DFT (PBEsol) gives the (100) surface of theta-Al2O3 in C2/m (17.2 Å film) an average nearest-neighbor distance ⟨d$_{NN}$⟩ of 1.791 Å, a z$_{max}$ − z$_{min}$ of the slab's atomic positions of 15.35 Å and a smallest interatomic separation of 1.752 Å.
DFT (PBEsol) predicts that TlBiSeTe (11$\bar{2}$0) in R3m (6.6 Å thin film) has an average nearest-neighbor distance ⟨d$_{NN}$⟩ of 2.836 Å, a z$_{max}$ − z$_{min}$ of the slab's atomic positions of 4.499 Å and a smallest interatomic separation of 2.777 Å.
DFT (PBEsol) predicts that a two-dimensional crystal of Ge$_3$H (outermost H replaced by Cl) has an average nearest-neighbor distance ⟨d$_{NN}$⟩ of 2.303 Å, a thickness t measured between outermost atomic centres of 11.60 Å and a distance from a substituent to the closest unsubstituted atom of the slab of 2.156 Å.
DFT (PBE) predicts that rhombohedral Al$_4$C$_3$ (10$\bar{1}$1) (14.4 Å thin film) has an average nearest-neighbor distance ⟨d$_{NN}$⟩ of 1.966 Å, a z$_{max}$ − z$_{min}$ of the slab's atomic positions of 12.84 Å and a smallest interatomic separation of 1.893 Å.
PBE+D3(BJ) gives a two-dimensional crystal of Sb$_2$S$_3$ in Pnma (1-layer) an average nearest-neighbor distance ⟨d$_{NN}$⟩ of 2.528 Å, a thickness t measured between outermost atomic centres of 5.150 Å, a unit-cell edge length a of 3.825 Å and a b of 10.56 Å.
DFT (PBE) gives NbMo$_2$CN$_2$ (11$\bar{2}$0) in P3m1 (4.4 Å thin film) an average nearest-neighbor distance ⟨d$_{NN}$⟩ of 2.072 Å, a z$_{max}$ − z$_{min}$ of the slab's atomic positions of 2.829 Å and a smallest interatomic separation of 2.026 Å.
DFT (PBEsol) predicts that ZrCuSn$_2$ (100) in P4/nmm (4.1 Å thin film) has an average nearest-neighbor distance ⟨d$_{NN}$⟩ of 2.648 Å, a z$_{max}$ − z$_{min}$ of the slab's atomic positions of 3.058 Å and a smallest interatomic separation of 2.590 Å.
DFT (PBE) predicts that a (010) film of TiSi (about 9 Å thick, with Al for the outermost Si) has an average nearest-neighbor distance ⟨d$_{NN}$⟩ of 2.509 Å, a thickness t measured between outermost atomic centres of 7.931 Å and a distance from a substituent to the closest unsubstituted atom of the slab of 2.610 Å.
DFT (PBEsol) predicts that the (100) surface of MgHgZnTe3 in Imm2 (4.5 Å film) has an average nearest-neighbor distance ⟨d$_{NN}$⟩ of 2.659 Å, a z$_{max}$ − z$_{min}$ of the slab's atomic positions of 3.316 Å and a smallest interatomic separation of 2.567 Å.
DFT (PBEsol) predicts that HfTa$_2$Ge$_2$Si$_4$ (001) in C222 (6.7 Å thin film) has an average nearest-neighbor distance ⟨d$_{NN}$⟩ of 2.641 Å, a z$_{max}$ − z$_{min}$ of the slab's atomic positions of 4.728 Å and a smallest interatomic separation of 2.593 Å.
DFT (PBE) predicts that fcc Pt (111) (20.6 Å thin film) has an average nearest-neighbor distance ⟨d$_{NN}$⟩ of 2.799 Å, a z$_{max}$ − z$_{min}$ of the slab's atomic positions of 18.32 Å and a smallest interatomic separation of 2.796 Å.
DFT (PBEsol) gives MoP (11$\bar{2}$0) in P$\bar{6}$m2 (9.6 Å thin film) an average nearest-neighbor distance ⟨d$_{NN}$⟩ of 2.404 Å, a z$_{max}$ − z$_{min}$ of the slab's atomic positions of 8.278 Å and a smallest interatomic separation of 2.357 Å.